{"formula": "MoHOCl3(a) → MoOCl3(a) + H(a) on the Mo(110) facet", "xc": "r2SCAN+rVV10//rev-vdW-DF2", "remark": "the same calculation in rev-vdW-DF2 missed its lab check; only an estimate, as no saddle converged", "activation energy from the adsorbed reactant [eV]": 0.48}
{"formula": "CHCHC(CCH)CHC* dissociation into CHCC(CH)CHC* and CH* on Ru(10-15)", "xc": "optB88-vdW//rev-vdW-DF2", "remark": "the same calculation in rev-vdW-DF2 missed its lab check", "activation energy from the adsorbed reactant [eV]": 1.28}
{"formula": "the reaction Al(Me-amd)* → Al* + Me-amd* on Rh(111)", "case": "Me-amd: N,N'-dimethylacetamidinate", "xc": "RPBE//rev-vdW-DF2", "activation energy from the adsorbed reactant [eV]": 1.63}